At the LDA level, a neutral O interstitial defect (Oᵢ) in hexagonal HfCo₆As₄ (space group P6̄m2) (33-atom supercell) shows an electronic DOS in a window of about ±0.4 eV centered on the Fermi energy of 0.718 states/eV per atom.
At the HSE06 level, monoclinic ScInLa₂Se₆ (space group Pm) shows a formation energy per atom of -1.70 eV/atom.
At the LDA level, the (111) surface of Ni6In2N (space group Fm-3m) (17.3 Å film) (remark: doubtful: it includes the strain energy of another functional's geometry) shows a surface energy of 1.73 J m⁻².
At the LAK level, neutral Ge on the In site (Ge_{In}) (5-fold site) in orthorhombic In₃GeO₆ (space group Cmc2₁) (40-atom supercell) shows an electronic DOS in a window of about ±0.4 eV centered on the Fermi energy of 0.081 states/eV per atom.
According to r²SCAN+SOC, monoclinic Ag₅Au₃CuSn₂ (space group Cm) (remark: doubtful: it includes the strain energy of another functional's geometry) has an enthalpy of mixing ΔH_mix from the C2/m end members Au₈CuSn₂ and Ag₈CuSn₂ of 3.023 meV per atom.
According to TASK, the (110) surface of Zr2Ni2GaSb (space group I-42d) (10.5 Å film) has an ionisation energy of 3.46 eV.
At the r²SCAN+rVV10 level, Ga substituting for Al (Ga_{Al}) (4-fold site) in monoclinic La₂PdAl₂ (space group C2/m) (1 out of 12) shows a substitution energy of -0.23 eV.
According to r²SCAN, tetragonal SrAg₂GeSi(100) (space group I4mm) (6.6 Å thick film) has an electronic DOS in a window of about ±0.2 eV centered on the Fermi energy of 0.357 states/eV per atom.
At the r²SCAN level, orthorhombic Co₂Ni₃As₂(010) (space group Ibam) (11.0 Å thick film) shows an electronic DOS in a window of about ±0.2 eV centered on the Fermi energy of 0.645 states/eV per atom, an electron spin polarization in an energy window around EF of -30.00 % and a largest single-site spin moment (m_max) of 1.785 Bohr magnetons.
At the HSE06 level, N substituting for O (N_{O}) (next to 2 Ti) in trigonal Sr₃NbTi₂O₉ (space group P3̄m1) (1 out of 27) shows an electronic DOS in a window of about ±0.4 eV centered on the Fermi energy of 0.152 states/eV per atom.
At the HSEsol level, tetragonal V₅Cr₄Ni(110) (space group P4/mmm) (6.1 Å thick film) (remark: doubtful: it includes the strain energy of another functional's geometry) shows a surface energy of 3.39 J m⁻².
At the PBEsol level, hexagonal Hf₂Mn₃Ga(101̄0) (space group P6₃/mmc) (8.5 Å thick film) shows a net spin moment of 0.28 μB/atom.
At the HSE06 level, magnesium metagermanate ilmenite shows an average electron effective mass of 0.35 m₀.
At the PBEsol level, tetragonal MnFeAl (space group I4mm) shows a bulk elastic modulus of 192 GPa.
According to r²SCAN+D3(BJ), monoclinic HfTaSe₂Te₂ (space group P2/m) has a mean atomic volume of 26.2 Å3/atom.
According to PBEsol+DMFT, the (11-20) surface of CoAs2O6 (space group P-31m) (9.6 Å film) (remark: not the ground state) has a largest local d moment surviving at long times in the paramagnet of 2.917 Bohr magnetons and a maximum equal-time d-shell moment of 2.935 Bohr magnetons.
According to LDA, Cs2K2ZnBiSb (space group R3m) has an average electron effective mass of 0.21 m₀.
According to PBEsol, Mg3Mn2SnBr18 (space group P-1) (remark: doubtful: it relaxed to a cell whose proportions differ from the given one's by over 8%) has a formation energy per atom of -1.00 eV/atom.
At the HSE06 level, monoclinic LiAgLu₂Te₄ (space group P2/m) shows a mean atomic volume of 28.0 Å3/atom.
According to r²SCAN, a (110) film of Nb2IrPd (about 8 Å thick) has an electronic DOS in a window of about ±0.2 eV centered on the Fermi energy of 0.825 states/eV per atom.
According to HSE06+D3(BJ), monoclinic AlGa₅Te₆ (space group Cm) has a harmonic mean of the directional hole effective masses of 0.221 m₀, a maximum zone-centre vibrational frequency of the computational cell of 394.1 cm-1, an enthalpy of mixing ΔH_mix from the R3̄m end members GaTe and AlTe of -3.507 meV per atom and a Poisson's ratio (Hill) of 0.225.
According to LDA, orthorhombic TaNb₂B₄ (space group Immm) has a calculated Eg of 0.00 eV.
At the PBEsol+D3(BJ) level, a neutral vacant P site (Va_{P}) (site 4 of 4) in triclinic Ga₂AlP₂As (space group P1) (vs. pure elements, 24 atoms/cell) (remark: doubtful: it includes the strain energy of another functional's geometry) shows a formation energy E_f of 3.32 eV.
At the SevenNet-l3i5 (machine-learned potential) level, neutral Mn on the Fe site (Mn_{Fe}) in tetragonal Mn₂FeGa (space group P4/mmm) (vs. pure elements, 32 atoms/cell) shows a formation energy E_f of 0.04 eV.